First-principles data

Task: estimate the r2SCAN+U+rVV10 result for Cr18Si5O33(CH3)5(BO3) (space group No. 143).
Answer: net magnetic moment 0.00 μB per atom

Q: What does r2SCAN give for Al3 Si2 (space group No. 213)?
A: The net magnetic moment is 0.00 μB per atom.

Q: What does r2SCAN give for Ac1 Pb1 Pt1 (space group No. 189)?
A: The net magnetic moment is 0.00 μB per atom.

Q: What does r2SCAN give for HoPdSb (space group P63mc) (remark: 4f moments left out)?
A: The net magnetic moment is 0.00 μB per atom.

Q: What does r2SCAN+rVV10 give for LiBaGa3N4 (space group P42/m)?
A: The net magnetic moment is 0.00 μB per atom.

Task: estimate the r2SCAN+rVV10 result for Bi1 Cl1 Hg1 O2 (space group No. 11).
Answer: net magnetic moment 0.00 μB per atom

Task: estimate the r2SCAN result for ZnP2I (space group P21/c).
Answer: net magnetic moment 0.00 μB per atom

Q: What does HSE06+D3 give for Hf1 S14 Ti6 (space group No. 148)?
A: The net magnetic moment is 0.00 μB per atom.

Task: estimate the r2SCAN+rVV10 result for ordered MgTe0.5Se0.5 (space group No. 59).
Answer: net magnetic moment 0.00 μB per atom

Q: What does r2SCAN give for Ti2BO (space group Pmmm)?
A: The net magnetic moment is 0.00 μB per atom.

Q: What does r2SCAN give for La1 Li2 O7 Os2 (space group No. 36)?
A: The net magnetic moment is 0.00 μB per atom.

Q: What does r2SCAN+rVV10 give for TaS2 (space group P-62c) (remark: the magnetic order is undecided)?
A: The net magnetic moment is 0.00 μB per atom.

Q: What does r2SCAN give for NiAs-type CoAs?
A: The net magnetic moment is 0.00 μB per atom.

Q: What does r2SCAN give for As3 Ge1 La1 Rh6 (space group No. 187)?
A: The net magnetic moment is 0.00 μB per atom.

Q: What does r2SCAN+rVV10 give for As2O5 (space group Pnma)?
A: The net magnetic moment is 0.00 μB per atom.

Task: estimate the r2SCAN result for B3 W2 Zr1 (space group No. 63).
Answer: net magnetic moment 0.00 μB per atom

Task: estimate the r2SCAN+rVV10 result for BaHgSe2 (space group Pca21).
Answer: net magnetic moment 0.00 μB per atom

Q: What does r2SCAN give for Ag1 Sn1 Y1 (space group No. 216)?
A: The net magnetic moment is 0.00 μB per atom.

Task: estimate the r2SCAN result for Ge1 O6 Sn2 (space group No. 60).
Answer: net magnetic moment 0.00 μB per atom

Q: What does r2SCAN give for Pt6 Sn1 Ti1 (space group No. 123)?
A: The net magnetic moment is 0.00 μB per atom.

Task: estimate the r2SCAN+rVV10 result for InAsO4 (space group C2/m).
Answer: net magnetic moment 0.00 μB per atom

Q: What does r2SCAN give for Zn2BeSe3 (space group Cmc21)?
A: The net magnetic moment is 0.00 μB per atom.

Q: What does r2SCAN give for SrFeO4 (space group P21/c)?
A: The net magnetic moment is 0.00 μB per atom.

Task: estimate the r2SCAN result for Co1 Ni3 Te8 (space group No. 166).
Answer: net magnetic moment 0.00 μB per atom

Task: estimate the r2SCAN+rVV10 result for Bi3 Cd2 Sr2 (space group No. 12).
Answer: net magnetic moment 0.00 μB per atom

Task: estimate the r2SCAN+rVV10 result for Bi3 Lu5 S12 (space group No. 6).
Answer: net magnetic moment 0.00 μB per atom

Task: estimate the r2SCAN result for Zr2Sb (space group I4/mmm).
Answer: net magnetic moment 0.00 μB per atom

Q: What does r2SCAN give for C1 Hf5 N4 (space group No. 166)?
A: The net magnetic moment is 0.00 μB per atom.

Q: What does r2SCAN give for Cu2 Ra1 S4 Th1 (space group No. 12)?
A: The net magnetic moment is 0.00 μB per atom.

Task: estimate the r2SCAN result for Mg1 N30 Pm30 S1 (space group No. 148) (remark: 4f moments left out).
Answer: net magnetic moment 0.00 μB per atom

Task: estimate the r2SCAN+rVV10 result for Na6 Pt2 Te3 (space group No. 191).
Answer: net magnetic moment 0.00 μB per atom

Task: estimate the r2SCAN result for ScVO4 (space group P2/c).
Answer: net magnetic moment 0.00 μB per atom